Lu6Mg3O2N2Se6F2 (space group P-1, no. 2)
functional: r²SCAN+rVV10
mean atomic volume: 18 Å^3/atom

Rb2VSe3(11-1) (space group C2/m, no. 12)
functional: r²SCAN+rVV10
ionization energy: 3.8 eV

BeGa2SbAsTe (space group P3m1, no. 156)
functional: r²SCAN+rVV10
mean atomic volume: 25 Å^3/atom

CrGeO5 (space group Pc)
functional: HSE06 hybrid DFT
calculated minimum direct band gap: 2.48 eV
calculated band-gap energy (incl. SOC): 2.37 eV